First-principles data

Crystal & System & Theory & Remark & Result \\
\hline
substrate-free ZrO$_2$ film with a thickness of 4 cation layers, cut parallel to the (101) plane of the polar Pca21 crystal & [001] polar axis, 1×2 in-plane supercell, 1 extra O²⁻ on the positive surface and 1 missing from the negative surface per 74 Å² & PBEsol on r2SCAN+rVV10 geometries & not checked against measurements; the bare film is only metastable; it may have no barrier to the lower form; only metastable & ΔE per added surface charge pair vs. the bare slab (ΔE < 0 is favorable) -0.273 eV \\
substrate-free Hf$_{0.5}$Zr$_{0.5}$O$_2$ film with a thickness of 6 cation layers, cut parallel to the (001) plane of the polar Pca21 crystal & polar c axis, alternating Hf and Zr planes, 2 H$_2$O adsorbed on each surface per 26 Å² cell, surfaces labeled by the as-cut polarization & HSE06 on r2SCAN+rVV10 geometries & the same calculation in r2SCAN+rVV10 missed its lab check; the film left that phase as it relaxed, and what it became depends on the search; rough, as the bare film leaves this phase & E$_{ads}$ per H$_2$O on the clean slab (negative if exothermic) -1.212 eV \\
a free-standing (100) film of 6 cation layers cut from polar orthorhombic (Pca21) HfO2 & polar axis c, with 1 × (O added as a peroxide) on each face per 25 Å² cell & LDA on r2SCAN+rVV10 geometries & not checked against measurements; the bare film is only metastable & chemisorption energy per O from O$_2$ as a peroxo species on the bare film (negative when favoured) -0.384 eV \\